First-principles data

a free-standing (001) film of 6 cation layers cut from monoclinic (P21/c) HfO2, in-plane lattice relaxed, with areas as cut, bare | r2SCAN+rVV10 (remark: the same calculation in HSE06 missed its lab check; the k-mesh can miss a band edge) | mean bulk-based ionization potential (IP) of the top and bottom surfaces 8.05 eV
a free-standing (001) film of 6 cation layers cut from tetragonal (P42/nmc) ZrO2, indexed on a 3.6 × 3.6 × 5.2 Å cell, 2×1 cell, bare | HSE06 on r2SCAN+rVV10 geometries (remark: not checked against measurements; the k-mesh can miss a band edge) | ionisation energy (mean of both faces) 8.33 eV | depth of the conduction band minimum below the vacuum level, averaged over both faces 3.32 eV | theoretical E_g (counting any surface states) 5.01 eV